formula, symmetry, case, functional, remark, substitution energy [eV]
zinc molybdate, -, "Cd_{Zn} in a sheet, 1-in-6 replacement", PBEsol, -, 0.73
Sn5Ge8Si, "Cm, #8", "In_{Sn} (site 2 of 5), 1-in-15 replacement", PET-OMat-S+D3(BJ) (machine-learned potential), -, 0.44
ZnSnAsSb, "Cc, #9", "In_{Sn}, 1-in-8 replacement", PBEsol, -, 0.11
tin disulfide, "I4_1/amd, #141", "Ge_{S}, 1-in-16 replacement", MACE-MPA-0 (machine-learned potential), -, 2.06
La6RuIr2Rh, R3, "Zr substituting for La (site 2 of 2), 1 in 18", r2SCAN, -, 0.46
TiFeP, "P-62m, #189", "S_{P} (next to 3 Fe and 6 Ti), 1-in-9 replacement", PET-OMat-S (machine-learned potential), -, 0.68
Zr5BN4, I4/m, "Hf substituting for Zr (next to 1 B and 5 N), 1 in 15", r2SCAN, -, 0.01
TiMo3S4Se4, "P3m1, #156", "Cl_{S} (site 1 of 4), 1-in-16 replacement", LDA, doubtful: it includes the strain energy of another functional's geometry, 1.03
Si2GeSn, "I2_12_12_1, #24", "Ga_{Si} (next to 2 Ge and 2 Si), 1-in-16 replacement", r²SCAN+rVV10, -, 0.00
La5Zn2Sn, "I4/mcm, #140", "In_{Zn}, 1-in-8 replacement", MACE-MPA-0 (machine-learned potential), -, -0.44
Pt3Si, "C2/m, #12", "Al_{Si}, 1-in-8 replacement", HSE06, -, -0.62
lithium oxide, "P4_2/mnm, #136", "N_{O}, 1-in-8 replacement", r2SCAN, -, 5.66
ScIrAu2, "P4/mmm, #123", "Hf_{Sc}, 1-in-8 replacement", SG4, doubtful: it includes the strain energy of another functional's geometry, 0.27
ZrPt2S3Se3, P3m1, "Te substituting for Se (site 2 of 3), 1 in 12", PET-OMat-S+D3(BJ) (machine-learned potential), -, 0.28
Mg4Pd3In, "P4/mmm, #123", "Al_{Mg}, 1-in-16 replacement", LDA, doubtful: it includes the strain energy of another functional's geometry, -0.24
FeCo6Al5, "C2/m, #12", "Hg_{Al} (site 3 of 3), 1-in-15 replacement", BEEF-vdW, doubtful: it includes the strain energy of another functional's geometry, 3.52
La2Pd4As3Te, "C222, #21", "Si_{As} (5-fold site), 1-in-9 replacement", r2SCAN, -, -0.10
Co2AlSi2, P-3m1, "Ti substituting for Al, 1 in 6", r2SCAN, -, 0.02
Ru4Ir, "R-3m, #166", "Pt_{Ir}, 1-in-7 replacement", HSE06, doubtful: it includes the strain energy of another functional's geometry, 0.14
Pu2Ir, "P31m, #157", "Cu_{Ir} (site 2 of 2), 1-in-9 replacement", r2SCAN, doubtful: it includes the strain energy of another functional's geometry, 1.71
Cs2TaSBr5, I4mm, "Cl substituting for Br (site 2 of 2), 1 in 20", PBEsol, -, -0.36
Sc3VRu4, "P4/mmm, #123", "Nb_{Sc} (14-fold site), 1-in-12 replacement", PET-OMAD-S (machine-learned potential), -, -0.02
Cd2HgZnTe4, "R3m, #160", "Li_{Hg}, 1-in-4 replacement", r2SCAN, -, -0.90
A15 tungsten, -, "Na_{W} (14-fold site), 1-in-32 replacement", optB86b-vdW, doubtful: it includes the strain energy of another functional's geometry, 4.29